Computed values

gas-phase reaction TiF$_{4}$ + HCOOH → Ti(HCOO)F$_{3}$ + HF by ωB97X-D3(BJ) -> entropy of activation at 298 K and 1 bar (singlet pathway, from separated reactants) -154.3 J/(mol K), ZPE contribution to ΔH‡ relative to the separated reactants on the singlet surface 0.3 kJ mol⁻¹
bare Ru(0001), reaction Ru(EtCp)2 → C14H17Ru* + H* (by C-H scission; Ru(EtCp)2 = bis(ethylcyclopentadienyl)ruthenium) at a full inhibitor layer of methoxytrimethylsilane (bound by SiMe3(OMe) → SiC4H11O* + ½ H2; 2.5 per nm²), less one molecule per cell,, 1.57 nm² cell, gas at 10 Pa by transition-state theory on rev-vdW-DF2//r2SCAN+rVV10 (remark: not checked against measurements; a higher saddle may lie on the way; with estimated vibrations) -> E$_{a}$(from adsorbed state, 250 °C) in the Arrhenius rate law 0.55 eV, common logarithm of the forward reaction rate coefficient (per second, from the adsorbed state) at 250 °C 7.6, log10(k$_{rev}$/s⁻¹) at 250 °C 6.4, log10 of the reaction probability at 250 °C -4.2
amorphous Ga-Zn oxide (Ga:Zn = 1:5), O atom (bonded to 1 Ga and 2 Zn; 3.00 Å from the defect) at an O vacancy holding one H (charge +1; as H on metal; the missing O was bonded to 1 Ga and 3 Zn; nearest metals Zn at 1.5 Å, Zn at 2.1 Å, Zn at 2.1 Å, Ga at 2.4 Å and Zn at 3.4 Å) by r2SCAN (remark: such values missed their lab check; a learned potential made the glass; the sign means little, as η is near 1) -> electric quadrupole coupling constant C_Q of the O-17 nucleus -4.48 MHz, quadrupolar asymmetry 0.93
orthorhombic Si$_{2}$N$_{2}$O [Cmc2$_{1}$], complex formed by F at the O position and a vacant Si site, spin-1/2 center with charge -2 and roughly C1 symmetry by HSE06 -> spin population summed over all F atoms 0.00 electrons, spin population summed over all N atoms 0.97 electrons, spin population summed over all O atoms 0.00 electrons, spin population summed over all Si atoms 0.03 electrons
gas-phase dissociative electron attachment e⁻ + BiPh3 → BiPh2 + Ph⁻ by ωB97M-V//ωB97X-D3(BJ) (remark: not checked against measurements) -> E$_{th}$ (thermochemical, 0 K) 1.56 eV
regular Ga–O bond near the interface between amorphous InGa$_{3}$Zn$_{2}$O$_{8}$ and amorphous HfO$_{2}$ on top of it, 1.6 Å into the amorphous InGa3Zn2O8 from interface 2, total charge 0, reaction: among the atoms of Ga-O + H2, a step that breaks Ga-O, In-O, In-O, Hf-O, Hf-H and H-H and forms In-H, O-Hf and O-H by HISS (remark: one path at one site in one model; a more direct path may be much lower; the reactants have a lower arrangement; not checked against measurements) -> forward activation energy 1.07 eV
gaseous TiCl(NH3), name: amminechlorotitanium by ωB97X-D3(BJ) (remark: a ground state's spin is unsure) -> Ti–Cl separation 2.305 angstrom, Ti–N separation 2.275 angstrom, chlorine–titanium–nitrogen angle 180 deg
one Cu atom on free-standing monolayer h-BN with a single B vacancy whose 3 rim atoms are replaced by O by r2SCAN+rVV10 (remark: this method missed its lab check) -> E$_{ads}$ at the most favorable site, referenced to the isolated atom, positive for binding 0.61 eV, saddle-point energy for permeation relative to the free atom 1.78 eV, energy at the most stable site relative to bulk Cu 3.53 eV, energy relative to bulk Cu at the transition state for passing through 5.92 eV, most favourable site energy, adatom on the perfect sheet taken as zero -0.03 eV, saddle-point energy for permeation through the sheet, relative to an adatom on the pristine sheet 2.36 eV